Compound & Method & Remark & 0 K thermochemical threshold energy [eV] \\
\hline
gas-phase dissociative electron attachment e⁻ + MoCl2(PMe3) → MoCl2⁻ + PMe3 & r2SCAN-D4//ωB97X-D3(BJ) & not checked against measurements & -0.54 \\
O$_2$CH⁻ + Ir DEA channel of gaseous Ir(O$_2$CH) & B2GP-PLYP-D3(BJ)//ωB97X-D3(BJ) & not checked against measurements; a ground state's spin is unsure & -0.34 \\
the gas-phase ion-pair formation e⁻ + CuCp(PH3) → Cu(PH3)⁺ + Cp⁻ + e⁻ & ωB97M-V//ωB97X-D3(BJ) & not checked against measurements & 7.56 \\
the gas-phase dissociative electron attachment e⁻ + MoCl5(NHMe) → MoCl5⁻ + NHMe & ωB97M-V//ωB97X-D3(BJ) & not checked against measurements; far from the other functionals & -3.19 \\
the gas-phase dissociative electron attachment e⁻ + MoF5(SMe) → MoF5⁻ + SMe & r2SCAN-D4//ωB97X-D3(BJ) & not checked against measurements & -1.15 \\
dissociative electron attachment to gas-phase WHF yielding F⁻ and WH & ωB97M-V//ωB97X-D3(BJ) & not checked against measurements & 2.38 \\
the gas-phase dissociative electron attachment e⁻ + TaOF3 → TaOF2⁻ + F & ωB97M-V//ωB97X-D3(BJ) & not checked against measurements & 4.69 \\
gas-phase dissociative electron attachment e⁻ + MoO(OMe)2 → MoO(OMe) + OCH3⁻ & ωB97M-V//ωB97X-D3(BJ) & not checked against measurements; a ground state's spin is unsure & 2.42 \\